K4ZnAsP (space group R3m, #160), Al on the Zn site, site fraction 1/4 / DFT-LDA / theoretical largest eigenvalue gap in the neighborhood of the Fermi level 0.469 eV / theoretical ε(lowest unoccupied) − ε(highest occupied) 0.000 eV
Li3PS2Se2 (space group C2, #5), neutral vacant Li site (site 1 of 2), supercell of 32 atoms / DFT (PBEsol) / theoretical largest eigenvalue gap in the neighborhood of the Fermi level 1.647 eV / theoretical ε(lowest unoccupied) − ε(highest occupied) 0.278 eV
AlBP2 (space group P-4m2, #115) / B3LYP / theoretical largest eigenvalue gap in the neighborhood of the Fermi level 2.046 eV / theoretical ε(lowest unoccupied) − ε(highest occupied) 2.046 eV
IGZO (space group R3m, #160) / r2SCAN0 / theoretical largest eigenvalue gap in the neighborhood of the Fermi level 4.054 eV / theoretical ε(lowest unoccupied) − ε(highest occupied) 4.054 eV; vs experimental value: InGaZnO4 (R-3m): band gap = 3.5 eV (single crystal)